DFT (PBEsol) predicts that ordered Sn0.5Ge0.5 (P-6m2, #187) has an average volume per atom of 28.5 A^3/atom.

DFT (r2SCAN) predicts that Mg2Cd5Te7 (R3m, #160) has a ΔEf of -0.70 eV atom⁻¹.

DFT (r2SCAN) gives Al2F3 (C2/m) (remark: doubtful: two programs disagree under PBEsol) an average volume per atom of 16.7 A^3/atom.

PET-OMat-S (machine-learned potential) predicts that NaBaCoH6 (F-43m) has an average volume per atom of 12.4 A^3/atom.

MACE-MPA-0 (machine-learned potential) gives GaCrVC (P-3m1, #164) a K0 of 166 GPa.

DFT (PBEsol) predicts that SnS2 (Fd-3m, #227) has a hole effective mass (harmonic mean over directions) of 0.798 mₑ.

DFT (PBEsol) predicts that Sr2Ba2Se3Te (I4/mmm, #139) (at 2 GPa) has an electron band mass of 0.34 mₑ.

PET-OMat-S (machine-learned potential) gives Mo2Cr2NbTa (Imm2, #44) a K0 of 221 GPa.

B3LYP predicts that Al2Ga4As3Sb3 (P3m1, #156) has a calculated smallest direct gap of 0.661 eV.

MACE-MPA-0 (machine-learned potential) predicts that NbTaZnSr3O9 (P3m1, #156) has a ΔEf of -2.90 eV atom⁻¹.

HSE12s gives Ir5CoSi3 (I-4m2, #119) (remark: doubtful) a magnetic moment of 0.20 μ_B/atom.

DFT (PBEsol) gives Zn2HgCdS4 (Pm, #6) a volumetric mass density of 5.407 g/cc, an average distance from each atom to its closest neighbor of 2.369 angstrom, an a of 5.604 angstrom, a lattice constant b of 3.937 angstrom, a c-axis length of 7.964 angstrom and a lattice parameter β (conventional cell) of 90.08 °.